Task: estimate the r²SCAN on r²SCAN+rVV10 geometries result for a C atom (bonded to 3 H and C; one of 10 alike) of intact adsorbed Sr(C5Me5)2 on α-cristobalite SiO$_2$(101) slab with single (Q3) silanols at a coverage of 4.9 nm⁻² (adsorbed at an areal density of 0.61/nm²) (remark: at best metastable, as a reacted form is lower).
Answer: C Bader charge (ground state) 0.01 e, net Bader charge of the core-ionized carbon atom, core-hole charge included -1.14 e, core-hole-induced increase in the adsorbate's Bader electron count (overestimates CT) 0.05 and spread of the C 1s initial-state shifts across like atoms (highest minus lowest) 0.60 eV

Task: estimate the binary-encounter-Bethe (BEB) theory on G0W0 levels//ωB97X-D3(BJ) result for gaseous Mo(O)EtCl (name: chloro(ethyl)oxomolybdenum) (remark: not checked against measurements; a ground state's spin is unsure).
Answer: total electron-impact ionization cross section at the peak 16.4 Å² and electron energy at the ionization cross section maximum 74 eV